[r²SCAN on r²SCAN+rVV10 geometries] bare W(110), As atom (bonded to 3 H, and to W of the surface) of intact adsorbed AsH3, coverage 0.88 per nm² (remark: at best metastable, as a reacted form is lower): ground-state Bader charge of As = 0.66 e, Bader atomic charge q(As) in the core-hole final state, hole charge counted = 0.35 e, change in adsorbate Bader electron population from the ground state to the core-hole state (overestimates electron transfer) = 0.73
[DFT-r2SCAN] ZB GaAs, Ga-S pair (Ga_As–S_As), charge -1, atom: As with 4 Ga at 2.43 to 2.48 Å, 4.0 Å from the defect: ground-state Bader charge of As = -0.67 e, Δq_Bader(As) relative to the pristine bulk = 0.00 e
[DFT-r2SCAN] zinc-blende AlAs [F-43m], C on As's site next to interstitial H, charge -2: Bader charge on a single As atom at 4.5 Å from the defect centre = -1.98 e, Bader charge on a single As atom at 4.8 Å from the defect centre = -1.99 e